Computed values

* H/Si0.5Ge0.5(100)-(2×1) (two H per dimer, one on each atom), reaction Si-H* + SiHCl3 → Si-Cl* + SiH2Cl2, 1.22 nm² periodic slab model: optB88-vdW//r2SCAN+rVV10 (remark: not checked against measurements; one random arrangement of the alloy) ΔE_r for forming the adsorbed products from the non-interacting reactants -0.40 eV, reaction energy to the fully separated products, referenced to the separated reactants -0.07 eV, product desorption energy 0.33 eV
* gaseous AsMe2(SiMe3): PBE0-D3(BJ) molecular dipole moment 1.23 D, highest occupied molecular orbital eigenvalue, ε_HOMO -6.17 eV, calculated E_LUMO − E_HOMO 5.89 eV, zero-point vibrational energy (ZPVE) 487.1 kJ mol⁻¹, standard entropy S° at 298 K 470 J/(mol K), harmonic IR peak position of the most intense band 847 cm-1
* H_i in the W(110)/a-HfO2/W(110) stack with 6.2 excess O per nm², 7.9 Å from the electrode's outermost atomic layer at interface 1, in the amorphous HfO2, 8.8×10¹³ cm⁻²: HSE06 (remark: one site in one model; includes a wider rearrangement of the stack; only one void was searched; not checked against measurements) defect formation energy for electrons exchanged with the electrode Fermi level, with respect to H2 molecules -0.66 eV
* hexagonal gallium(III) nitride, Cu incorporated on the Ga sublattice, charge +1, spin 3/2, about C3v symmetry, nucleus: N with 1 Cu at 1.96 Å and 3 Ga at 1.97 to 1.98 Å, 1.96 Å from the atom with the most spin, mean of 3 alike: r2SCAN on HSE06 geometries ¹⁴N NQCC 1.16 MHz, Voronoi spin population of the atom 0.369 electrons
* hydrogen-terminated 4H-SiC(0001) surface, reaction Al(CH3)3(g) + H* → Al(CH3)2* + CH4(g) (exchange with a surface group; the two bonds swap partners) at a surface Si atom, 0.98 nm² simulation cell: r2SCAN+rVV10 d(Al-Si) of the new bond, product 2.54 Å
* amorphous In-Ga mixed oxide with a molar In-to-Ga ratio of 3:1, Ga atom (with a share of the trapped electrons; neighbours O at 1.87, 2.00, 2.04 and 2.08 Å; nearest metal In at 2.64 Å; 1.99 Å from the defect) at an O vacancy (charge 0; the missing O was bonded to 1 In and 2 Ga; nearest metals Ga at 2.0 Å, In at 2.0 Å, Ga at 2.7 Å, Ga at 3.2 Å and In at 3.5 Å): r2SCAN (remark: a learned potential made the glass) sphere-projected s population difference for the same atom (defective minus defect-free) 0.07
* the aqueous cleavage of the Si-Ge bond of SiH(GeH3)(OH)-GeH3 (a cluster model of SiGe) by water, 3 further explicit waters, in pure water, direct path with no adduct: PBE0-D3(BJ)/SMD//B3LYP-D4 (remark: this method missed its lab check; the change with temperature is unreliable; ωB97M-V's barriers for Ge and SiGe are far above those from measured etch rates) base-10 logarithm of the per-bond Eyring rate (s⁻¹) in neat water at 80 °C -0.6, base-10 logarithm of the per-bond Eyring rate (s⁻¹) in neat water at 160 °C 0.3
* SnF2Cl2 → SnFCl2 + F (gas phase): CCSD(T)//ωB97X-D3(BJ) (remark: not checked against measurements) ΔE_diss(0 K) 4.71 eV